{"formula": "MgRu5Y6", "sg": "Immm", "xc": "rev-vdW-DF2", "remark": "doubtful: it includes the strain energy of another functional's geometry", "ΔHf [eV/atom]": -0.3}
{"formula": "CaNbO4", "sg": "P-1", "xc": "MACE-MPA-0 (machine-learned potential)", "remark": "without LO-TO splitting", "ω_max(Γ) [1/cm]": 882}
{"formula": "BiLa6O12", "sg": "R-3", "xc": "LDA", "average DOS within approximately ±0.4 eV of the Fermi level [states/eV per atom]": 0.796}
{"formula": "Hf4S3Se3Te2", "sg": "P3m1", "case": "neutral Hf vacancy (site 3 of 4), 36-atom cell", "xc": "TM", "average DOS within approximately ±0.4 eV of the Fermi level [states/eV per atom]": 0.130}
{"formula": "cubic perovskite BaNbO3", "sg": "Pm-3m", "case": "Li substituting for Nb, 1 in 8", "xc": "PBEsol+DMFT", "maximum PM-phase persistent d-shell moment [Bohr magnetons]": 0.183, "max. d-shell μ_inst [Bohr magnetons]": 1.434}
{"formula": "Mg2Zn2Al", "sg": "P4/mbm", "xc": "HSE06", "calculated band gap [eV]": 0.0}
{"formula": "Ba5Ca", "sg": "Amm2", "case": "neutral Ca vacancy, 36-atom cell, Ca-rich", "xc": "PET-OMat-S (machine-learned potential)", "E_f [eV]": 0.6}
{"formula": "stannite-type CdCu2Se4Sn", "case": "vanadium dopant on a Cu site, on 1 of 8 sublattice sites", "xc": "r2SCAN+D3(BJ)", "remark": "doubtful: the moment doesn't fit the electron count, so bands are partly filled on this k-mesh", "calculated energy gap between occupied and unoccupied states [eV]": 0.000}
{"formula": "Ag8In3 (110)", "sg": "C2/m", "case": "7.4 Å thick layer", "xc": "PET-MAD-S 1.6 (machine-learned potential)", "surface energy per unit area [J/m2]": 0.8}
{"formula": "Ta2WMoN4", "sg": "P2/m", "case": "Bi substituting for Ta (site 2 of 2), 1 in 8", "xc": "r²SCAN", "average DOS within approximately ±0.4 eV of the Fermi level [states/eV per atom]": 0.380}
{"formula": "CoIrW2", "sg": "P4/mmm", "xc": "r²SCAN", "average DOS within approximately ±0.4 eV of the Fermi level [states/eV per atom]": 0.521}
{"formula": "ordered Ag3PTe3.5S0.5", "sg": "Pm", "xc": "PBEsol+D3", "remark": "doubtful: it includes the strain energy of another functional's geometry", "ΔHf [eV/atom]": 0.2}
{"formula": "Heusler Co2GeMn", "case": "Ir dopant on a Mn site, on 1 of 8 sublattice sites", "xc": "r²SCAN", "average DOS within approximately ±0.4 eV of the Fermi level [states/eV per atom]": 0.352, "degree of spin polarisation around EF [%]": 38.01, "total magnetization of the cell [Bohr magnetons]": 41.92, "maximum local spin moment [Bohr magnetons]": 3.373}
{"formula": "Hf2ZrSe2Te4", "sg": "P3m1", "case": "neutral Te vacancy (site 2 of 4), 36-atom cell, from the pure elements", "xc": "rVV10", "E_f [eV]": 3.1}
{"formula": "MoN3W2", "sg": "C2", "xc": "BEEF-vdW", "average DOS within approximately ±0.4 eV of the Fermi level [states/eV per atom]": 0.560}
{"formula": "ordered In0.75Al0.25P0.75Sb0.25", "sg": "Pm", "case": "As dopant on a Sb site, on 1 of 4 sublattice sites", "xc": "LDA", "remark": "doubtful: it includes the strain energy of another functional's geometry", "substitutional energy [eV]": -0.7}
{"formula": "ordered AgBr0.5I0.5", "sg": "P6_3mc", "case": "2D form, thickness of 2 layers", "xc": "r2SCAN+D3(BJ)", "calculated direct band gap [eV]": 1.659}
{"formula": "BaS4Sn3", "sg": "Pm", "case": "Al dopant on a Sn site (site 3 of 3), on 1 of 12 sublattice sites", "xc": "r²SCAN", "substitutional energy [eV]": 0.0}
{"formula": "AgPt8 (0001)", "sg": "P-31m", "case": "13.6 Å thick layer", "xc": "HSE06", "E_vac − EF [eV]": 5.8}
{"formula": "YSc7", "sg": "Fm-3m", "case": "La substituting for Y, 1 in 4", "xc": "r2SCAN+SOC", "substitutional energy [eV]": 0.0}
{"formula": "ordered Ga0.25Al0.75P0.5As0.5 (11-20)", "sg": "P3m1", "case": "9.8 Å thick layer", "xc": "r²SCAN", "surface energy per unit area [J/m2]": 0.8}
{"formula": "ordered Ga0.4Al0.6As0.8Sb0.2", "sg": "Imm2", "xc": "PET-MAD-S 1.6 (machine-learned potential)", "lowest zone-centre optic mode frequency (negative when imaginary) [1/cm]": 54.77}
{"formula": "BaIn8Mg4", "sg": "C2/m", "case": "neutral interstitial In, 26 atoms per supercell", "xc": "GAM", "remark": "doubtful", "average DOS within approximately ±0.4 eV of the Fermi level [states/eV per atom]": 0.412}
{"formula": "Fe3GaSn2", "sg": "P6/mmm", "xc": "OFR2", "maximum local spin moment [Bohr magnetons]": 2.127}